Computed values

compound; symmetry; case; functional; remark; magnetic moment [Bohr magnetons per atom]; measured
PtMnS₂; C2/m; -; TPSS; -; 0.00; -
Li2MnV3O8; R3m; -; r²SCAN; -; 0.57; -
tetragonal SRO; I4/mcm; -1.6% (001) biaxial strain; PBE; -; 0.37; unstrained SrRuO3 (orthorhombic perovskite, Pnma): saturation moment per atom = 0.28 μB
MnZnCaO₄; I4mm; -; mBJ; -; 0.00; -
TiCsTeSe; Pmm2; -; r²SCAN; -; 0.25; -
CuCo3; R-3m; -; AM05; -; 1.25; -
MnTiCa₂O₆; P4/mmm; -; PBEsol; not the ground state; 0.30; -
Al₂CoPt; P4/mmm; -; PBEsol; -; 0.18; -